C6Nb2TaV3 (space group P-6) by PET-OMat-S (machine-learned potential) => E_f 0.0 eV per atom
ordered FeGe0.25Si0.75 (space group R3) by revTPSS (remark: doubtful: it includes the strain energy of another functional's geometry) => E_f -0.5 eV per atom
Hg5S2Se2Te (space group Imm2) by PBEsol => E_f -0.2 eV per atom
Re2S3Te (space group Imm2) by optB88-vdW (remark: doubtful: it includes the strain energy of another functional's geometry) => E_f -0.3 eV per atom